Within hybrid DFT (HSE06), VO (space group P4/nmm) is found to have a N(E) within ~0.2 eV of EF of 0.430 states/eV per atom and a mean Fermi speed of 5.949 10⁵ m/s.
Within DFT (r2SCAN), Al3GaS6 (space group Cm) is found to have an average volume per atom of 24 Å3/atom.
Within hybrid DFT (HSE06), the K2TiF5 (100) surface (space group Immm) (4.0 Å slab) is found to have a largest atomic spin magnetic moment of 0.738 μB.
The (001) surface of NbNiAs (space group Pnma) (7.2 Å film) was studied in DFT-PBEsol, where its surface energy σ equals 2.0 J/m2.
N on the O site (site 4 of 8) in Mg3Cd2Zn3O8 (space group Cm) (on 1 of 16 sublattice sites) was studied in DFT (r2SCAN), where its energy of substitution equals 5.7 eV.
ZrTa2Ir2Ga2 (space group R-3m) was studied in MS0, where its N(E) within ~0.4 eV of EF equals 0.374 states/eV per atom.
A neutral Pt vacancy defect (site 1 of 4) in Pt9Sn2Bi (space group P4/mmm) (24 atoms/cell) was studied in r2SCAN+SOC, where its N(E) within ~0.4 eV of EF equals 0.457 states/eV per atom.
Al4Ga2PN5 (space group C2) was studied in PET-OMAD-S (machine-learned potential), where its maximum phonon frequency at Γ (simulation cell) equals 682.6 1/cm.
the Nb10Ge7 (11-20) surface (space group P-31m) (7.8 Å slab) was studied in hybrid DFT (HSE06) (remark: doubtful: it includes the strain energy of another functional's geometry), where its surface energy σ equals 2.3 J/m2.
Within WC, the KVSe2 (11-20) surface (space group P6_3/mmc) (3.5 Å slab) is found to have a largest atomic spin magnetic moment of 2.213 μB.
The (110) surface of Fr2KYBr6 (space group Fm-3m) (12.4 Å film) was studied in DFT (r2SCAN), where its theoretical electronic band gap equals 4.5 eV.
the AgInTiS3 (010) surface (space group Cmcm) (7.6 Å slab) was studied in mBEEF, where its WF equals 4.4 eV.
A neutral Mg vacancy defect (site 1 of 4) in Mg7CuO8 (space group P4/mmm) (32 atoms/cell) was studied in PBEsol+DMFT (remark: doubtful: the result may owe much to the strain of another method's geometry), where its max. long-lived d moment (PM state) equals 0.000 μB and its largest instantaneous d-electron local moment equals 0.851 μB.
Within PET-OMAD-S (machine-learned potential), a neutral Cd self-interstitial in MgCdS2 (space group Pmc2_1) (32-atom simulation cell, with respect to the elemental phases) is found to have an E_form of 2.4 eV.
the Cu2Ni3Ge2 (10-11) surface (space group R-3m) (10.1 Å slab) was studied in DFT-PBEsol, where its N(E) within ~0.2 eV of EF equals 0.625 states/eV per atom.
the PdAg5 (100) surface (space group Cmmm) (6.1 Å slab) was studied in DFT-PBEsol, where its WF equals 4.6 eV.
HfZr3S4Se4 (space group P3) was studied in HSE06+D3(BJ), where its theoretical largest spacing between adjacent energy levels near the Fermi level equals 1.297 eV and its theoretical energy gap between occupied and unoccupied states equals 1.297 eV.
Within MACE-MPA-0+D3(BJ) (machine-learned potential), Pd on the Cu site in Cu2ZnSnSe4 (space group I-42m) (on 1 of 8 sublattice sites) is found to have an energy of substitution of 0.5 eV.
the Fe3Co2Ni2 (11-20) surface (space group R3m) (3.7 Å slab) was studied in DFT-PBEsol, where its N(E) within ~0.2 eV of EF equals 1.223 states/eV per atom, its spin polarization near EF equals -75.54 % and its largest atomic spin magnetic moment equals 2.965 μB.
Within PBEsol+DMFT, Sb on the Cr site in Nb2CrFe3 (space group R-3m) (on 1 of 4 sublattice sites) is found to have a max. long-lived d moment (PM state) of 0.534 μB and a largest instantaneous d-electron local moment of 1.967 μB.
Within AM05, a neutral In vacancy defect (site 2 of 2) in InGaBAs3 (space group P1) (24-atom simulation cell, with respect to the elemental phases) (remark: doubtful: it includes the strain energy of another functional's geometry) is found to have an E_form of 1.6 eV.
Within DFT (r2SCAN), KAuGa2Te4 (space group I-4) is found to have an average volume per atom of 33 Å3/atom.
A two-dimensional crystal of CoSeBr (space group Pmmn) (layer number N = 1) was studied in DFT (LDA), where its magnetization M equals 0.0 Bohr magnetons per atom.
Ir3Co4 (space group R3m) was studied in DFT-PBEsol, where its N(E) within ~0.4 eV of EF equals 1.234 states/eV per atom, its spin polarization near EF equals -26.55 % and its largest atomic spin magnetic moment equals 1.771 μB.